Compound & System & Theory & Permanent dipole moment [D] \\
\hline
gaseous SnMeI2 & name: diiodo(methyl)tin & ωB97M-V without VV10//ωB97X-D3(BJ) & 2.56 \\